Simulation summary

Within r²SCAN, BaPd5 (P6/mmm) is found to have an orientation-averaged linear expansion coefficient α(300 K) of 12.6 10⁻⁶/K, a mean coefficient of linear thermal expansion from 300 to 1000 K of 13.1 10⁻⁶/K, a coefficient of thermal expansion at room temperature in the full quasiharmonic approximation of 13.7 10⁻⁶/K, an electronic thermal expansion coefficient αel of 0.1 10⁻⁶/K, an average Gruneisen parameter at room temperature of 1.91 and a thermal pressure coefficient γV at room temperature of 4.1 MPa/K.